First-principles data

hybrid DFT (HSE06) predicts that a neutral Ru vacancy in HfRu2FeC in P4/mmm (30-atom cell) has a density of states within about 0.4 eV of the Fermi level of 0.305 states/eV per atom, a spin polarisation near the Fermi level of -29.23 %, a net spin moment of the cell of 12.75 μB and a largest spin moment on one atom of 2.414 μB. r²SCAN+D3(BJ) predicts that a S_O center in lanthanum aluminum oxide La3AlO in #221 (1 in 8) has a density of states within about 0.4 eV of the Fermi level of 0.654 states/eV per atom.